r²SCAN run on NaNiPS4 in I4/mcm finished: electron density-of-states effective mass = 2.1 m0, effective density of states in the conduction band at 300 K = 7.5e+19 cm⁻³, splitting between the lowest and second-lowest conduction bands = 0.01 eV, hole mass = 2.6 m0, density of states effective mass of holes = 2.6 m0, 300 K effective density of valence-band states N_V = 1e+20 cm⁻³